## surface reaction H2(ads) → 2 H(ads) on Ru(0001) with 1.3 preadsorbed EtCp ligands per nm², cell cross-section 1.59 nm^2
optB88-vdW//rev-vdW-DF2 results
remark: the same calculation in rev-vdW-DF2 missed its lab check on clean surfaces' barriers; an adsorbed state may be short-lived
Ea from the adsorbed reactant: 0.05 eV